Computed values

With HSE06 with spin-orbit coupling, we obtain for Pd2SiS4 [No. 129] a theoretical E_gap of 1.5 eV. Calculations on Zn2SnTe4 [Pmn21] with G0W0 with spin-orbit coupling yield a theoretical E_gap of 1.1 eV. With DD-r2SCANH with spin-orbit coupling, we obtain for BaC2 [No. 140] a theoretical E_gap of 3.9 eV. With DFT-HSE06, we obtain for InAlO3 [No. 62] a theoretical E_gap of 4.2 eV. Calculations on Rh2Se3 [No. 148] with DFT-HSE06 yield a theoretical E_gap of 0.0 eV. Calculations on Ta2NbO8 [No. 12] with r2SCANh yield a theoretical E_gap of 3.5 eV. With DFT-r2SCAN, we obtain for TiTa3N6 [C2/m] a theoretical E_gap of 0.0 eV. Calculations on TlNdTe2 [No. 166] (start: r²SCAN) with GW (G0W0 from r2SCAN) (remark: 4f levels left out) yield a theoretical E_gap of 1.5 eV. With DFT-r2SCAN, we obtain for Ca2MnAl3 [P4332] a theoretical E_gap of 0.0 eV. Calculations on ErYO2(SeO4) [No. 15] with r2SCAN+rVV10 (remark: 4f levels left out) yield a theoretical E_gap of 2.8 eV. With r2SCAN+U, we obtain for CoRuO3 [No. 161] a theoretical E_gap of 0.0 eV. Calculations on Zr4V3CrAs4 [No. 6] with DFT-PBEsol yield a theoretical E_gap of 0.0 eV. Calculations on CsAl(PO4)F [No. 143] with HSEsol yield a theoretical E_gap of 6.7 eV. Calculations on LiCa2Mn2P3 [P63/mmc] with DFT-HSE06 yield a theoretical E_gap of 0.7 eV. Calculations on BN [No. 216] with DFT-HSE06 yield a theoretical E_gap of 5.8 eV. Measurements on it find a band gap of 6.17 eV (cubic, single crystal, indirect, derived from free exciton emission, cathodoluminescence). Calculations on YMgZrN3 [No. 12] with DFT-r2SCAN yield a theoretical E_gap of 1.0 eV.